DFT results

fluorite CdF2 (Fm-3m) was studied in PW91, where its average ε_∞ equals 2.810, its zero-frequency electronic refractive index (directional average) equals 1.676 and its optical birefringence (extraordinary minus ordinary) equals 0.000. Experimentally, CdF2 (Fm-3m) has an electronic permittivity of 2.4 (fluorite, 80 K) and a refractive index of 1.56 (C1 (fluorite), at 589 nm).
Within DFT (PBEsol), ZnSe (F-43m) (on the lattice of ZnS) is found to have an average ε_∞ of 7.172, a zero-frequency electronic refractive index (directional average) of 2.678 and an optical birefringence (extraordinary minus ordinary) of 0.000. In the lab, unstrained ZnSe (cubic, F-43m) shows an electronic permittivity of 5.9. In the lab, unstrained ZnSe (phase not stated) shows a refractive index of 2.66 (single crystal, at 550 nm, cubic).
ThHf2O6 (C2/c) (lattice fixed to that of ThTi2O6) was studied in DFT (r2SCAN), where its average ε_∞ equals 4.460 and its zero-frequency electronic refractive index (directional average) equals 2.112.
Cd4S3Se (P3m1) (at p = 4 GPa) was studied in DFT (PBE) (remark: doubtful), where its average ε_∞ equals 6.355.
B1 CaS was studied in DFT (PBEsol), where its average ε_∞ equals 5.210, its zero-frequency electronic refractive index (directional average) equals 2.283 and its optical birefringence (extraordinary minus ordinary) equals 0.000.
rock-salt PbTe (Fm-3m) (+2% uniaxial strain along [001]) was studied in DFT (PBE) (remark: doubtful), where its average ε_∞ equals 25.74 and its zero-frequency electronic refractive index (directional average) equals 5.073. In the lab, unstrained PbTe (Fm-3m) shows a refractive index of 5.48 (at 18520 nm). In the lab, unstrained PbTe (rock-salt, Fm-3m) shows an electronic permittivity of 32.6.
Within DFT (PBE), HfSiC2 (P63mc) (remark: doubtful) is found to have an average ε_∞ of 12.21 and a zero-frequency electronic refractive index (directional average) of 3.495.
MgCdZn2O4 (Cm) was studied in DFT (PBEsol) (remark: doubtful), where its average ε_∞ equals 5.183 and its zero-frequency electronic refractive index (directional average) equals 2.277.
MgGeN2 (R-3m) was studied in DFT (r2SCAN), where its average ε_∞ equals 5.781, its zero-frequency electronic refractive index (directional average) equals 2.404 and its optical birefringence (extraordinary minus ordinary) equals -0.196.
Within DFT (PBEsol), AlB3P4 (P-43m) (remark: doubtful) is found to have an average ε_∞ of 10.11.
BiCl3 (Pm-3m) (under biaxial strain of +1% in the (001) plane) was studied in DFT (PBEsol) (remark: doubtful: the k-mesh, or the interpolation on it, may be too coarse), where its average ε_∞ equals 5.055 and its zero-frequency electronic refractive index (directional average) equals 2.248.
Within DFT (r2SCAN), VCoSi (F-43m) (+3% biaxial strain in the (001) plane, other dimensions held) (remark: doubtful) is found to have an average ε_∞ of 25.34 and a zero-frequency electronic refractive index (directional average) of 5.034.